Computed values

gas-phase dissociation HfF2(NMe2)2 → HfF2(NMe2) + NMe2 by r2SCAN-D4//ωB97X-D3(BJ) (remark: not checked against measurements) → bond strength (BDE, 0 K) 3.78 eV
gas-phase dissociation PhOMe → OPh + CH3, parent molecule: anisole by B2GP-PLYP-D3(BJ)//ωB97X-D3(BJ) (remark: not checked against measurements; spin-contaminated) → bond strength (BDE, 0 K) 2.82 eV
gas-phase dissociation InMe(SiH3) → InMe + SiH3 by CCSD(T)//ωB97X-D3(BJ) (remark: not checked against measurements) → bond strength (BDE, 0 K) 1.01 eV
the gas-phase dissociation CI → C + I by PBE0-D3(BJ)//ωB97X-D3(BJ) (remark: not checked against measurements) → bond strength (BDE, 0 K) 2.87 eV
CFI + CF2 dissociation channel of the isolated C2F3I molecule, parent molecule: trifluoroiodoethylene by PBE0-D3(BJ)//ωB97X-D3(BJ) (remark: not checked against measurements) → bond strength (BDE, 0 K) 4.01 eV
gas-phase dissociation EtCOOH → CH3CH2CO2 + H, parent molecule: propionic acid by ωB97M-V//ωB97X-D3(BJ) (remark: not checked against measurements) → bond strength (BDE, 0 K) 4.69 eV
gas-phase dissociation RhCp(NMe3) → Rh(NMe3) + Cp by ωB97M-V//ωB97X-D3(BJ) (remark: not checked against measurements) → bond strength (BDE, 0 K) 3.35 eV
the gas-phase dissociation InCl(NH3) → InCl + NH3 by r2SCAN-D4//ωB97X-D3(BJ) (remark: not checked against measurements) → bond strength (BDE, 0 K) 0.47 eV
gas-phase dissociation GaMeCl → GaCl + CH3 by PBE0-D3(BJ)//ωB97X-D3(BJ) (remark: not checked against measurements) → bond strength (BDE, 0 K) 0.90 eV
the gas-phase dissociation EtCpH → C5H5 (SMILES [C]1=CC=CC1) + C2H5, parent molecule: 1-ethylcyclopentadiene by CCSD(T)//ωB97X-D3(BJ) (remark: not checked against measurements) → bond strength (BDE, 0 K) 4.53 eV
gas-phase dissociation SbMe2(SMe) → SbMe(SMe) + CH3 by PBE0-D3(BJ)//ωB97X-D3(BJ) (remark: not checked against measurements) → bond strength (BDE, 0 K) 2.35 eV
the gas-phase dissociation Et2S → CH3CHSCH2CH3 + H, parent molecule: diethyl sulfide by B2GP-PLYP-D3(BJ)//ωB97X-D3(BJ) (remark: not checked against measurements) → bond strength (BDE, 0 K) 3.81 eV
the gas-phase dissociation Hf(MeCp)2(OMe) → Hf(MeCp)(OMe) + MeCp by PBE0-D3(BJ)//ωB97X-D3(BJ) (remark: not checked against measurements) → bond strength (BDE, 0 K) 4.35 eV
gas-phase dissociation GeMe3F → GeMe2F + CH3 by CCSD(T)//ωB97X-D3(BJ) (remark: not checked against measurements) → bond strength (BDE, 0 K) 3.53 eV
gas-phase dissociation Si(CH2Ph)Cl3 → SiCl3 + CH2Ph by r2SCAN-D4//ωB97X-D3(BJ) (remark: not checked against measurements) → bond strength (BDE, 0 K) 3.09 eV
Pd(CO)3 + CO dissociation channel of the isolated Pd(CO)4 molecule by ωB97M-V//ωB97X-D3(BJ) (remark: not checked against measurements) → bond strength (BDE, 0 K) 0.36 eV
gas-phase dissociation SnH2(OMe2) → SnH(OMe2) + H by CCSD(T)//ωB97X-D3(BJ) (remark: not checked against measurements) → bond strength (BDE, 0 K) 2.76 eV
SbBr2 + NH2 dissociation channel of the isolated SbBr2(NH2) molecule by CCSD(T)//ωB97X-D3(BJ) (remark: not checked against measurements) → bond strength (BDE, 0 K) 2.81 eV
Cl atom loss from gaseous MoCl4 to form MoCl3 by ωB97M-V//ωB97X-D3(BJ) (remark: not checked against measurements) → bond strength (BDE, 0 K) 3.30 eV
the gas-phase dissociation HfEt(NMe2) → HfEt + NMe2 by PBE0-D3(BJ)//ωB97X-D3(BJ) (remark: not checked against measurements; the spin-orbit correction may lower a closed shell slightly too much) → bond strength (BDE, 0 K) 3.90 eV
F atom loss from gaseous IrF2(NH2) to form IrF(NH2) by B2GP-PLYP-D3(BJ)//ωB97X-D3(BJ) (remark: not checked against measurements; a ground state's spin is unsure; spin-contaminated) → bond strength (BDE, 0 K) 3.84 eV
the gas-phase dissociation GeCl2(NH3) → GeCl(NH3) + Cl by CCSD(T)//ωB97X-D3(BJ) (remark: not checked against measurements) → bond strength (BDE, 0 K) 4.13 eV
the gas-phase dissociation BMe2(SMe) → BMe(SMe) + CH3 by CCSD(T)//ωB97X-D3(BJ) (remark: not checked against measurements) → bond strength (BDE, 0 K) 4.30 eV
WO(NH2) + NH2 dissociation channel of the isolated WO(NH2)2 molecule by r2SCAN-D4//ωB97X-D3(BJ) (remark: not checked against measurements) → bond strength (BDE, 0 K) 4.42 eV
the gas-phase dissociation Pt(PF3)2 → Pt(PF3) + PF3 by r2SCAN-D4//ωB97X-D3(BJ) (remark: not checked against measurements) → bond strength (BDE, 0 K) 2.04 eV
the gas-phase dissociation SiH(OEt)2 → Si(OEt)2 + H by CCSD(T)//ωB97X-D3(BJ) (remark: not checked against measurements) → bond strength (BDE, 0 K) 1.69 eV
gas-phase dissociation BH2(NMe2) → BH(NMe2) + H by B2GP-PLYP-D3(BJ)//ωB97X-D3(BJ) (remark: not checked against measurements) → bond strength (BDE, 0 K) 4.46 eV
gas-phase dissociation MoMeCl → MoCl + CH3 by r2SCAN-D4//ωB97X-D3(BJ) (remark: not checked against measurements) → bond strength (BDE, 0 K) 2.22 eV
gas-phase dissociation ZnMe(vinyl) → ZnMe + C2H3 by ωB97M-V//ωB97X-D3(BJ) (remark: not checked against measurements) → bond strength (BDE, 0 K) 3.50 eV
gas-phase dissociation Hf(OEt) → Hf + OEt by CCSD(T)//ωB97X-D3(BJ) (remark: not checked against measurements; an atom's spin-orbit lowering may be too small; a structure keeps a stray imaginary mode) → bond strength (BDE, 0 K) 5.33 eV
F atom loss from gaseous CuF(NH2) to form Cu(NH2) by r2SCAN-D4//ωB97X-D3(BJ) (remark: not checked against measurements; the double hybrid and the other functionals disagree) → bond strength (BDE, 0 K) 4.71 eV
H atom loss from gaseous SiH2(NCO) to form SiH(NCO) by PBE0-D3(BJ)//ωB97X-D3(BJ) (remark: not checked against measurements) → bond strength (BDE, 0 K) 2.61 eV